Computed values

According to PET-OMat-S (machine-learned potential), VMoSe4 [Cm, no. 8] (remark: doubtful: it includes the strain energy of another functional's geometry) has a formation energy of -0.68 eV atom⁻¹.
At the DFT-PBEsol level, Ru4IrCoSi2 [P-4m2] shows a formation energy of -0.06 eV atom⁻¹.
According to rev-vdW-DF2, SiNH6F [R3m, no. 160] (at 0.5 GPa) has a median photon energy of the optical transitions of 9.867 eV.
At the r2SCAN+D3(BJ) level, C4Cl6 [C2/m] (remark: doubtful) shows a volume per atom of 25.5 Å^3/atom.
At the SCAN+rVV10 level, V8Cd [I4/mmm, no. 139] shows a D(E) averaged from about 0.2 eV below to about 0.2 eV above E_F of 1.238 states/eV per atom.
At the DFT-PBEsol level, Fe4Pd4Pt5 [I4/m] (on the lattice of Fe4Pd4Ni5) shows a mean nearest-neighbour (NN) spacing of 2.512 Å and a mean distance d_avg of the 12 nearest atoms from the Pt site of 2.588 Å.
At the DFT-r2SCAN level, Al6N5P [R3, no. 146] shows a formation energy of -1.35 eV atom⁻¹.
At the DFT-r2SCAN level, a sheet of Sn3S4Se2 (+0.75% biaxial strain in its plane) shows a mean nearest-neighbour (NN) spacing of 2.606 Å, an out-of-plane distance between the outermost atoms of 3.221 Å, a minimum first-shell coordination distance d_min of Sn of 2.567 Å and a first-shell Sn bond distance (max.) of 2.711 Å.
At the HLE17 level, AgRu2Al3In [Amm2] (+3.6% biaxial strain in the (001) plane) shows a D(E) averaged from about 0.4 eV below to about 0.4 eV above E_F of 0.438 states/eV per atom.
At the AM05 level, Ru3Pd3Al5Ga [Cmm2, no. 35] shows a calculated bandgap of 0.00 eV.
According to DFT-PBEsol, Cu7PtAu [Imm2] has a D(E) averaged from about 0.2 eV below to about 0.2 eV above E_F of 0.319 states/eV per atom.
According to AM05, ZrTaNb6 [Amm2] has a D(E) averaged from about 0.2 eV below to about 0.2 eV above E_F of 1.531 states/eV per atom.
At the DFT-PBEsol level, Ti4MoRh3 [P4/mmm, no. 123] shows a volume per atom of 14.6 Å^3/atom.
According to DFT (LDA), Ga5AlSb3As3 [P3m1, no. 156] has a volume per atom of 25.1 Å^3/atom.
At the MS-PBEl level, Mg2Fe2Ge2N [C2/m] (remark: doubtful: it includes the strain energy of another functional's geometry) shows a formation energy of -0.11 eV atom⁻¹.
At the MACE-MPA-0+D3(BJ) (machine-learned potential) level, AgAlSeSO8 [C2/m, no. 12] (C2/m chemical order, 0% hetero-pairs) (remark: doubtful: it relaxed to a cell whose proportions differ from the given one's by over 8%) shows an energy relative to the ordered Cm structure of 3.145 meV/atom.
According to HISS, IrGe4 [P3_121, no. 152] has a calculated bandgap of 0.00 eV.
According to DFT-PBEsol, BaBi2O4 [Cmcm, no. 63] has a volume per atom of 17.1 Å^3/atom.
According to DFT-PBEsol, TaMoO5 [Pmma, no. 51] has a volume per atom of 12.2 Å^3/atom.
At the vdW-DF-C09 level, Rb2CaSe2O8 [R-3m] (-2.25% biaxial strain in the (0001) plane, other dimensions held) shows a directional harmonic mean hole mass ⟨1/m_h*⟩⁻¹ of 4.481 m_e.
According to DFT-r2SCAN, Y3GaO6 [Cmc2_1, no. 36] (under biaxial strain of -1% in the (001) plane) (remark: doubtful) has a directional harmonic mean hole mass ⟨1/m_h*⟩⁻¹ of 2.086 m_e.
At the DFT-PBEsol level, Rb2CaMgSb2 [P-4m2] (-1% uniaxial strain along [001]) shows a volume per atom of 36.1 Å^3/atom.
At the DFT-r2SCAN level, tantalum pentoxide [Pnma, no. 62] shows a strong-absorption edge at α = 10 × 10⁴ cm⁻¹ of 4.164 eV, a 589 nm reflectivity of 14.50 % and a 589 nm extinction coefficient of 0.000.
At the DFT-r2SCAN level, Ni6SiGe [P4/mmm, no. 123] (+2% uniaxial strain parallel to [100]) shows a cell parameter along the c axis of 6.959 Å, a crystallographic density D_x of 8.705 g/cm³, a mean nearest-neighbour (NN) spacing of 2.443 Å, a minimum first-shell coordination distance d_min of Si of 2.424 Å, a first-shell Si bond distance (max.) of 2.492 Å and a mean transverse strain ε_trans of -0.623 %.